Computed values

## slab model of the orthorhombic Pca21 Hf0.5Zr0.5O2 (001) surface (free-standing, 8 cation layers), polar axis c, Hf and Zr in alternate planes, with 1 × (OH⁻ added on the positive face and H⁺ added on the negative face) per 26 Å² cell
HSE06 on r²SCAN+rVV10 geometries results
remark: not checked against measurements; sensitive to the arrangement of H; the k-mesh can miss a band edge
IP of the P+ surface: 7.48 eV
ionization energy of the negative polar surface: 7.09 eV
P+ surface electron affinity: 2.38 eV
electron affinity E_vac − EC on the side with negative bound polarization charge: 1.99 eV
computed band gap (counting any surface states): 5.10 eV